orthorhombic Y2CuO4 (yttrium copper oxide) (Cmce), Lu substituting for Y, 1/8 substitution
functional: rev-vdW-DF2
DOS within ~0.4 eV of E_F: 0.143 states/eV per atom

tetragonal ZrNbSb (zirconium niobium antimonide) (I4/mmm), neutral Zr on the Nb site, 30-atom simulation cell
functional: MGGAC
DOS within ~0.4 eV of E_F: 0.492 states/eV per atom

post-perovskite MgGeO3 (Cmcm), Mo substituting for Mg, 1/6 substitution
functional: r²SCAN+D3(BJ)-ATM
remark: doubtful: the moment doesn't fit the electron count, so bands are partly filled on this k-mesh
net μ_spin per cell: 2.161 Bohr magnetons
highest spin magnetic moment among all atomic sites: 1.400 Bohr magnetons

trigonal ScNi2B (scandium nickel boride) (P3212), Ag substituting for Ni, 1/18 substitution
functional: PET-OMat-S (machine-learned potential)
substitutional energy: 1.60 eV

orthorhombic Ag2ZnF5 (silver zinc fluoride) (Cmcm)
functional: SevenNet-l3i5 (machine-learned potential)
formation enthalpy: -1.56 eV/atom

trigonal HfTa2Nb3C6 (hafnium tantalum niobium carbide) (P3m1), neutral Ta vacancy defect (site 2 of 2), 48-atom host supercell, chemical potentials taken from the elemental phases
functional: DFT-HSE06
remark: doubtful: it includes the strain energy of another functional's geometry
energy of formation: 5.08 eV

TiS2I2 (C2/m), sheet, 1 layer
functional: PET-OMat-S+D3(BJ) (machine-learned potential)
cleaving energy: 0.26 J/m²

rhombohedral Sr2RuRhO6 (strontium ruthenium rhodium oxide) (R-3), neutral O vacancy defect, 30-atom simulation cell
functional: DFT-r2SCAN
maximum host-atom displacement Δr_max: 0.296 Å